First-principles data

When cubic ordered InSe0.25S0.75 (Pm-3m) is calculated with DFT-PBEsol, the elastic Debye temperature is 191.0 K. When SiGe3 (P-4m2) is calculated with SevenNet-l3i5 (machine-learned potential), the elastic Debye temperature is 320.1 K. When BaNbSbO6 (P312) is calculated with MACE-MPA-0 (machine-learned potential), the elastic Debye temperature is 348.6 K. We ran SevenNet-0 (machine-learned potential) on RuPt3Ni2 (C2/m) and found that its elastic Debye temperature is 263.2 K. When orthorhombic Ag5Mg3 (C222) is calculated with PET-OMAD-S (machine-learned potential), the elastic Debye temperature is 249.7 K. When tetragonal Ag2GaInTe4 (I-4) is calculated with PET-OMat-S (machine-learned potential), the elastic Debye temperature is 164.6 K. When Hf4CN3 (Pm-3m) is calculated with DFT (LDA), the elastic Debye temperature is 544.5 K. We ran DFT-PBEsol on rhombohedral CGa2S (R3m) and found that its elastic Debye temperature is 444.0 K. We ran MACE-MPA-0 (machine-learned potential) on monoclinic GeIn2O7Si (Cm) and found that its elastic Debye temperature is 450.5 K. We ran DFT-PBE on WGeSi (Cmcm) and found that its elastic Debye temperature is 516.1 K. We ran DFT-PBE on orthorhombic Cl3RbSr (Cmcm) and found that its elastic Debye temperature is 168.9 K and its hole mass (harmonic mean over directions) is 1.702 m_e. When AlGaSb2 (P-4m2) is calculated with PBE+D3(BJ), the elastic Debye temperature is 267.0 K.